Simulation summary

With r2SCAN+U, we obtain for CoF4Fr in No. 2 a calculated least direct gap of 2.49 eV and a calculated band gap with spin-orbit coupling of 2.46 eV.
Calculations on AlO12Pu3Tl2 in No. 12 with r2SCAN+U yield a calculated least direct gap of 1.72 eV and a calculated band gap with spin-orbit coupling of 1.36 eV.
With DFT-HSE06, we obtain for LaCmO2Cl2 in No. 99 a calculated least direct gap of 5.73 eV and a calculated band gap with spin-orbit coupling of 5.07 eV.
With GW (G0W0 from r2SCAN), we obtain for LaO6SbSr2 in No. 14 a calculated least direct gap of 6.35 eV, a quasiparticle weight at valence top of 0.77, a quasiparticle weight at conduction bottom of 0.83, a calculated band gap with spin-orbit coupling of 6.17 eV and a calculated least direct gap with spin-orbit coupling of 6.36 eV.
With DFT-HSE06, we obtain for HgHfSe2 in R3m a calculated least direct gap of 1.02 eV, a calculated band gap with spin-orbit coupling of 0.77 eV and a calculated least direct gap with spin-orbit coupling of 1.02 eV.
Calculations on C2H10O3S in P21/c with r2SCAN+rVV10 yield a calculated least direct gap of 5.35 eV.
With DFT-HSE06, we obtain for Sr3MgTc2O9 in P-3m1 a calculated least direct gap of 1.35 eV.
Calculations on Cl4HgTl2 in No. 55 with r2SCAN+rVV10 yield a calculated least direct gap of 2.66 eV and a calculated band gap with spin-orbit coupling of 2.65 eV.